{"formula": "uncovered β-Ga2O3 (010) surface", "case": "ordered monolayer of the amine C8H19N (R-NH2 → RNH2*, R = octyl), 2.91 × 10¹⁴ molecules/cm², 2 per cell", "xc": "rev-vdW-DF2", "remark": "includes a rearrangement of the surface", "number of gauche bonds in the tails [per cell]": 0, "mean number of bonds to the surface [per molecule]": 1, "mean bond length from the molecule's N to the surface's Ga [Å]": 2.03}
{"formula": "bare GaN(10-10)", "case": "ordered monolayer of the thiol C10H5F17S (R-SH → RS* + H*, R = 1H,1H,2H,2H-perfluorodecyl, H* on a surface anion), 2.43 molecules per nm², 2 per cell", "xc": "rev-vdW-DF2", "number of gauche bonds in the tails [per cell]": 0, "mean number of bonds to the surface [per molecule]": 1.5, "mean bond length from the molecule's S to the surface's Ga [Å]": 2.42}
{"formula": "adsorbate-free Rh(111) surface", "case": "ordered monolayer of the amine C12H27N (R-NH2 → RNH2*, R = dodecyl), 5.36 × 10¹⁴ molecules/cm², 1 per cell", "xc": "rev-vdW-DF2", "number of gauche bonds in the tails [per cell]": 0, "mean number of bonds to the surface [per molecule]": 1, "bond length from the molecule's N to the surface's Rh [Å]": 2.16}
{"formula": "adsorbate-free Ir(111) surface", "case": "ordered monolayer of the amine C8H19N (R-NH2 → RNH2*, R = octyl), 5.24 × 10¹⁴ molecules/cm², 1 per cell", "xc": "rev-vdW-DF2", "number of gauche bonds in the tails [per cell]": 0, "mean number of bonds to the surface [per molecule]": 1, "bond length from the molecule's N to the surface's Ir [Å]": 2.19}